At the Stillinger-Weber (force field) level, CdZn4SeTe4 in R3m (-2.4% biaxial strain in the (10-10) plane) (remark: without LO-TO splitting) shows a top zone-centre optical mode of 306 cm-1.